[r²SCAN+rVV10] (101)-oriented alpha-cristobalite SiO₂ with a silanol number of 4.9 OH/nm2 (all single silanols), reaction O-H* + Sn(OMe)4 → O-Sn(OMe)3* + MeOH (first ligand exchange), simulation box cross-sectional area: 1.63 nm2 (remark: this method missed its lab check on barriers): energy barrier relative to the adsorbed reactants = 0.40 eV, TS energy relative to isolated reactants = -1.35 eV, transition-state energy relative to the adsorbed products = 0.49 eV, effective activation barrier E_eff (maximum height of any state above any preceding state, desorption included) = 0.85 eV